Calculated properties

We ran HSE06 on Pb6MoO6(BO3)2 in Cmcm and found that its computed lowest direct bandgap is 3.00 eV, its computed band gap including spin-orbit coupling is 2.91 eV and its computed spin-orbit-corrected direct band-gap energy is 2.91 eV.

When CuAs2 in P21/c is calculated with r2SCAN, the elastic tensor component C11 is 123 GPa, the elastic tensor component C12 is 54.6 GPa, the elastic tensor component C13 is 56.5 GPa, the elastic tensor component C22 is 122 GPa, the elastic tensor component C23 is 55.6 GPa and the elastic tensor component C33 is 109 GPa.

When InYPbBr6 in P-31c is calculated with r2SCAN+rVV10, the computed lowest direct bandgap is 3.32 eV and the computed band gap including spin-orbit coupling is 2.62 eV.

We ran r2SCAN on GeRuSe in Pmn21 and found that its ΔE_hull is 34 meV/atom, its crystal binding energy relative to isolated atoms is 4.60 eV/atom and its density ρ is 8.07 g/cm³.

When SnNiDy in Pnma is calculated with r2SCAN, the ε2^inter(0.5 eV) is 34, the ε2^inter(0.75 eV) is 18, the ε2^inter(1 eV) is 20, the ε2^inter(1.25 eV) is 19, the ε2^inter(1.5 eV) is 19 and the ε2^inter(2 eV) is 14.

We ran r2SCAN on ZnBe2F6 in C2/c and found that its electron effective mass me* at 20° to [10−1] is 0.67 m₀, its electron effective mass me* at 14° to [101] is 0.72 m₀ and its electron effective mass me* along the b direction is 0.73 m₀.

We ran r2SCAN on AlAu2Hf3 in Fd-3m and found that its V/N is 19 Å³/atom.

When PuBaTlCl6 in P-31c is calculated with r2SCAN+rVV10 shifted to the HSE06 gap, the long-wavelength index of refraction is 1.68, the electronic part of the relative permittivity (εel) is 2.83, the RI at 589 nm is 1.70, the birefringence Δn at long wavelengths is 0.050, the birefringence at a wavelength of 589 nm is 0.053 and the constringence is 46.

When Ga3AgBa4 in Pmm2 is calculated with r2SCAN, the maximum ρλ over the transport axes is 65.5 ×10⁻¹⁶ Ω m² and the spin polarization of the current is -5 %.

We ran r2SCAN+rVV10 on La4Se3S in Pm-3m and found that its elastic tensor component C11 is 193 GPa, its elastic tensor component C12 is 20.9 GPa and its elastic tensor component C44 is 18.8 GPa.

We ran r2SCAN on SnZrCu2 in P63/mmc (remark: metallic, and in good metals electrons carry most of the heat) and found that its electronic thermal conductivity from the Wiedemann–Franz law at 300 K is 28 W/m·K, its bulk-to-shear modulus ratio is 2.32, its longitudinal wave speed cL is 4.92 km s⁻¹, its transverse elastic wave velocity vt is 2.57 km s⁻¹, its average speed of sound is 2.88 km s⁻¹, its Debye characteristic temperature is 334 K and its minimal lattice thermal conductivity (k_min) is 0.85 W/m·K.

We ran HSE06 on Li2ZnC2O6 in R-3 and found that its computed lowest direct bandgap is 6.60 eV and its computed band gap including spin-orbit coupling is 5.75 eV.

We ran r2SCAN on YPd5Ga in P4/mmm and found that its ⟨q_Bader⟩(Y) is 1.74 e, its ⟨q_Bader⟩(Pd) is -0.47 e and its ⟨q_Bader⟩(Ga) is 0.63 e.

We ran r2SCAN on Sc5Pd2Pt in I4/mcm and found that its net spin magnetisation including spin-orbit coupling is 0.54 μB per formula unit.

When Pb2PdBr6 in P21/c is calculated with r2SCAN+rVV10, the formation enthalpy is -0.8 eV/atom.

We ran r2SCAN on La2Pt2In in P4/mbm and found that its ε2^inter(0.5 eV) is 85, its ε2^inter(0.75 eV) is 55, its ε2^inter(1 eV) is 31, its ε2^inter(1.25 eV) is 17, its ε2^inter(1.5 eV) is 16 and its ε2^inter(2 eV) is 14.

We ran r2SCAN on In3RhSc8 in P63mc and found that its ⟨q_Bader⟩(Sc) is 1.33 e, its ⟨q_Bader⟩(Rh) is -3.44 e and its ⟨q_Bader⟩(In) is -2.40 e.

When AlCr4V in F-43m is calculated with r2SCAN, the ⟨q_Bader⟩(V) is 0.80 e, the ⟨q_Bader⟩(Cr) is -0.50 e and the ⟨q_Bader⟩(Al) is 1.20 e.

We ran r2SCAN on Al7Au3Sc in R-3c and found that its ⟨q_Bader⟩(Sc) is 1.60 e, its ⟨q_Bader⟩(Au) is -3.84 e and its ⟨q_Bader⟩(Al) is 1.42 e.

When Sb2OF8 in C2/m is calculated with r2SCAN+rVV10, the average electron effective mass is 0.72 m₀.

When Na3Pu3TaS8 in R-3m is calculated with r2SCAN, the magnitude of the Pu spin magnetic moment with spin-orbit coupling is 4.58 μB, the magnitude of the Ta spin magnetic moment with spin-orbit coupling is 0.42 μB and the net spin magnetisation including spin-orbit coupling is 15.50 μB per formula unit.

When VTaSe3 in C2/m is calculated with r2SCAN+rVV10 shifted to the HSE06 gap, the refractive index at 589 nm in a direction 39° from the b axis is 3.31, the refractive index at 589 nm in a direction 52° from the b axis is 3.41 and the refractive index at 25° from [001] at a wavelength of 589 nm is 3.47.

When post-perovskite Fe2O3 in Cmcm is calculated with r2SCAN+U, the ⟨q_Bader⟩(Fe) is 1.89 e and the ⟨q_Bader⟩(O) is -1.26 e.

We ran r2SCAN on AlZn2Ir5B2 in P4/mbm and found that its V/N is 13 Å³/atom.